[r²SCAN+rVV10] lead sulfide in P21/m: calculated band gap = 0.92 eV [measured: PbS (phase not stated): band gap = 0.41 eV (bulk crystal)]
[HSE06] CeI2F in P63/mmc: calculated band gap = 3.57 eV
[HSE06] VZnCsP6O18 in P1: calculated band gap = 3.47 eV
[HSE06] Li2MnSnO4 (lithium manganese tin oxide) in I-4m2: calculated band gap = 2.03 eV
[HSE06] Mo3N2Cl11 in Pca21: calculated band gap = 1.47 eV
[HSE06] Au2CuPS4 in P1: calculated band gap = 1.77 eV
[HSE06] Li3OsCl8 (lithium osmium chloride) in C222: calculated band gap = 1.48 eV
[HSE06] LaPd2F8 in C2/m: calculated band gap = 2.46 eV